First-principles data

amorphous Al2O3 surface bearing 7.2 OH groups per nm², reaction O-H* + TiCl4 → O-TiCl3* + HCl, 1.11 nm² periodic slab model
functional: HSE06-D3(BJ)//r²SCAN+rVV10
remark: not checked against measurements; one patch of a glass that a learned potential made; other bonds change too; the slab has a lower form
reaction energy from the separated reactants to the adsorbed products: -1.53 eV
reaction energy from the separated reactants to the separated products: -1.07 eV
gaseous product desorption energy: 0.45 eV

the reaction HCOO* → CO2* + H* on Rh(111) precovered with 6.0 CO per nm², 1.01 nm² cell
functional: r²SCAN+rVV10//rev-vdW-DF2
remark: not checked against measurements; the slab's lower magnetic state isn't used
ΔE_r (each adsorbed species calculated separately): 0.12 eV

a-SrTiO3, reaction Ti-O + H2O → Ti-OH + H-O of one molecule with one Ti-O bond, at one 1.76 Å bond between the attacked Ti (bonded to 5 O) and the leaving O (bonded to 1 Ti and 2 Sr, at 96° and 141° to the bond), selected for its low transition state
functional: r²SCAN+rVV10
remark: this method missed its lab check on reaction energies; a learned potential made the glass; other bonds change too; the search is unsure in glasses with a metal; the attacked bond doesn't fully break
ΔE_r with respect to the isolated gas molecule and the empty glass host (exothermic if < 0): -1.05 eV

a-Si3N4 surface bearing 4.3 NH2 groups and 4.3 NH groups per nm², reaction [C4H8O]* + Mo(PhEt)2 → [C4H8O]Mo(PhEt)* + PhEt (Mo(PhEt)2 = bis(ethylbenzene)molybdenum) at a full inhibitor layer of butanal (bound by butanal → C4H8O*; 0.9 per nm²), 1.16 nm² periodic slab model
functional: rev-vdW-DF2//r²SCAN+rVV10
remark: not checked against measurements; its edge-sharing tetrahedra may be unusually reactive; one patch of a glass that a learned potential made; the slab has a lower form
reaction energy from the separated reactants to the adsorbed products: 0.39 eV
reaction energy from the separated reactants to the separated products: 1.20 eV

bare Ru(0001), reaction [C5H7O2]* + Ru(PhEt)(Et-chd) → [C5H7O2]Ru(PhEt)* + Et-chd (Ru(PhEt)(Et-chd) = (1-ethyl-1,4-cyclohexadiene)(ethylbenzene)ruthenium) at a full inhibitor layer of acetylacetone (enol) (bound by Hacac → C5H7O2* + ½ H2; 2.5 per nm²), 1.57 nm² cell
functional: r²SCAN+rVV10
remark: not checked against measurements
reaction energy from the separated reactants to the separated products: 1.09 eV

the reaction AlH(CH3)2I* + TaI4* → Al(CH3)2I* + TaHI4* on Al-terminated Al3Ta(110)
functional: rev-vdW-DF2
remark: this method puts whole depositions too far uphill
ΔE_r (each adsorbed species calculated separately): -0.16 eV

a-SiC:H with 42 at.% H (modeled as Si40C44H60), reaction Si-H + H2O → Si-OH + H2 of one molecule with one Si-H bond, one 1.48 Å bond taken as typical, bond lengths at the attacked Si: 1.48 Å to H and 1.87, 1.89, 1.90 Å to C, outgoing H attached to 1 Si
functional: r²SCAN+rVV10
remark: this method missed its lab check on reaction energies; the glass is a bond-switching model
E_products − E_reactants (free molecule and empty glass as reactants, byproduct removed to the gas phase): -0.75 eV

process Ti(NH3)F3(a) → Ti(NH2)(HF)F2(a) at the N/Ti-terminated TiN(100) surface
functional: rev-vdW-DF2
remark: this method puts whole depositions too far uphill
ΔE_r (each adsorbed species calculated separately): 1.37 eV

elementary step *AlH(N(CH3)2) → *Al(N(CH3)2) + *H on the Al/Ni termination of NiAl(110)
functional: optB88-vdW//rev-vdW-DF2
remark: this method puts whole depositions too far uphill
ΔE_r (each adsorbed species calculated separately): 0.19 eV

surface reaction HCl(ads) → Cl(ads) + H(ads) on Al-terminated Al3Ti(110)
functional: rev-vdW-DF2
remark: not checked against measurements
ΔE_r (each adsorbed species calculated separately): -1.32 eV

the reaction CHCHCHC* → CHCHCH* + C* on Si-terminated tetragonal WSi2(112)
functional: rev-vdW-DF2
remark: not checked against measurements; the surface itself rearranges
ΔE_r (each adsorbed species calculated separately): 0.90 eV

amorphous SiO2 surface bearing 4.1 OH groups per nm², reaction O-[C6H15Si]* + Hf(NMe2)4 → O-Hf(NMe2)3* + [C6H15Si]NMe2 (Hf(NMe2)4 = tetrakis(dimethylamido)hafnium) at a full inhibitor layer of butyl(dimethylamino)dimethylsilane (bound by SiMe2(nBu)(NMe2) + H* → SiC6H15* + C2H7N; 2.1 per nm²), 1.45 nm² periodic slab model
functional: r²SCAN+rVV10
remark: not checked against measurements; one patch of a glass that a learned potential made; the separated products may be too high; the slab has a lower form
reaction energy from the separated reactants to the separated products: 0.36 eV

Mo(NH3)(OH)* → Mo(NH2)(OH)* + H* on the Mo/N-terminated β-Mo2N(001) surface
functional: RPBE//rev-vdW-DF2
remark: this method puts whole depositions too far uphill; the program warned about an electronic state
ΔE_r (each adsorbed species calculated separately): -0.93 eV

BH2* dissociation to BH* + H* at the (110) surface of tungsten
functional: optB88-vdW//rev-vdW-DF2
remark: not checked against measurements
ΔE_r (each adsorbed species calculated separately): -0.02 eV

elementary step C2H5(ad) → CH3(ad) + CH2(ad) on TiSi(210) terminated by Si atoms (axis order b < c < a)
functional: r²SCAN+rVV10//rev-vdW-DF2
remark: not checked against measurements
ΔE_r (each adsorbed species calculated separately): -0.04 eV

the reaction SiH3SiH2* → SiH3* + SiH2* on Sc/Si-terminated ScSi(010) (axes c < a < b)
functional: optB88-vdW//rev-vdW-DF2
remark: not checked against measurements; the program warned about an electronic state
ΔE_r (each adsorbed species calculated separately): 0.02 eV

the reaction IrCl2* → IrCl* + Cl* on Al/Ir-terminated IrAl(110)
functional: r²SCAN+rVV10//rev-vdW-DF2
remark: this method puts whole depositions too far uphill
ΔE_r (each adsorbed species calculated separately): 0.11 eV

the reaction NH3* + Cl* → NH2* + HCl* on Si-terminated NbSi2(10-12)
functional: r²SCAN+rVV10//rev-vdW-DF2
remark: not checked against measurements
ΔE_r (each adsorbed species calculated separately): 0.91 eV

CFCO* dissociation to CCO* + F* at the (111) surface of copper
functional: rev-vdW-DF2
remark: not checked against measurements
ΔE_r (each adsorbed species calculated separately): -1.49 eV

reaction SiOC(CH3)(CHC(CH3)(O))* → acac* + Si* on Co/Si-terminated CoSi(100), acac: acetylacetonate
functional: r²SCAN+rVV10//rev-vdW-DF2
remark: not checked against measurements; the slab's lower magnetic state isn't used
ΔE_r (each adsorbed species calculated separately): 0.07 eV

the reaction Al(Me-amd)* → Al* + Me-amd* on Ni(111), Me-amd: N,N'-dimethylacetamidinate
functional: r²SCAN+rVV10//rev-vdW-DF2
remark: this method puts whole depositions too far uphill
ΔE_r (each adsorbed species calculated separately): 0.67 eV

amorphous Si2N2O functionalized with NH2 at 1.7/nm², OH at 3.4/nm² and NH at 3.4/nm², reaction N-H* + PH3 → N-PH2* + H2, 1.18 nm² periodic slab model
functional: ωB97M-V//r²SCAN+rVV10
remark: not checked against measurements; its edge-sharing tetrahedra may be unusually reactive; one patch of a glass that a learned potential made; the slab has a lower form
reaction energy from the separated reactants to the adsorbed products: 0.20 eV
reaction energy from the separated reactants to the separated products: 0.27 eV
gaseous product desorption energy: 0.08 eV

the reaction IrF6* + Zn* → IrF5* + ZnF* on Ir(111)
functional: RPBE//rev-vdW-DF2
remark: this method puts whole depositions too far uphill
ΔE_r (each adsorbed species calculated separately): -1.28 eV

amorphous HfO2 surface bearing 6.7 OH groups per nm², reaction [I]* + HfCp(NMe2)3 → NMe2* + [I]Hf(C5H5)(NMe2)2 (HfCp(NMe2)3 = (cyclopentadienyl)tris(dimethylamido)hafnium) at a full inhibitor layer of iodoethane (bound by EtI → C2H5* + I*; 1.7 per nm²), 1.19 nm² periodic slab model
functional: optB88-vdW//r²SCAN+rVV10
remark: not checked against measurements; one patch of a glass that a learned potential made
reaction energy from the separated reactants to the adsorbed products: -1.12 eV

elementary step MoOBr2* → MoOBr* + Br* on Si-terminated MoSi2(10-11) (hexagonal phase)
functional: rev-vdW-DF2
remark: this method puts whole depositions too far uphill; the surface itself rearranges
ΔE_r (each adsorbed species calculated separately): -0.08 eV

clean MgO(100), etch step HF(g) → F (on 1 Mg) + H (on 1 O) (HF splitting its H-F bond, starting over Mg and O), lateral cell size: 1.41 nm²
functional: RPBE//r²SCAN+rVV10
remark: not checked against measurements
E_rxn (product minus isolated reactants): -0.67 eV

reaction Mo(PhMe)* + O* → Mo(cyclo[C(CH2)CHCHCHCHCH])* + OH* on Mo(110)
functional: RPBE//rev-vdW-DF2
remark: this method puts whole depositions too far uphill
ΔE_r (each adsorbed species calculated separately): 0.53 eV

Si40O40N18C10H14 model of amorphous SiOCN with 11 at.% hydrogen, reaction Si-N + H2O → Si-OH + H-N of one molecule with one Si-N bond, averaged over 3 representative bonds
functional: rev-vdW-DF2 on r²SCAN+rVV10 geometries
remark: the same calculation in r2SCAN+rVV10 missed its lab check on reaction energies; the glass is a bond-switching model; at some sites the attacked bond doesn't fully break; at some sites it includes a lasting rearrangement of the glass
ΔE_r with respect to the isolated gas molecule and the empty glass host (exothermic if < 0): 0.80 eV

fluorinated bixbyite In2O3(111), F areal density 10.1 × 10¹⁴ cm⁻², etch step *InF4 + *O + HF(g) + HF(g) → *InF4-F + *O-H + HF(g) (HF splitting its H-F bond over InF4 and O, with a second HF as the proton's relay), in-plane supercell area: 1.78 nm2
functional: rev-vdW-DF2//r²SCAN+rVV10
remark: not checked against measurements; the surface has many forms, and lower ones may exist
reaction energy from the separated reactants to the separated products: -0.71 eV
reaction energy before product desorption, relative to the separated reactants: -1.47 eV
energy change on desorption of the gaseous product: 0.77 eV

clean platinum (111) surface, reaction MoF6 → MoF5* + F*, 1.07 nm² periodic slab model
functional: rev-vdW-DF2//r²SCAN+rVV10
remark: not checked against measurements; its electronic state is in doubt
reaction energy from the separated reactants to the adsorbed products: 0.51 eV

reaction step ScCl3* + Al(N(CH3)2)3* → ScCl2* + Al(N(CH3)2)3Cl* on Al3Sc(111) with both Al and Sc in the terminating layer
functional: optB88-vdW//rev-vdW-DF2
remark: this method puts whole depositions too far uphill
ΔE_r (each adsorbed species calculated separately): 0.62 eV

clean GaN(10-10), reaction Mg (adatom) + Ga (top layer) → Mg (top layer) + Ga (adatom) (an adatom's exchange into the top layer), 1.32 nm² cell
functional: HSE06-D3(BJ)//r²SCAN+rVV10
remark: not checked against measurements
energy of the products relative to the reactants: -1.04 eV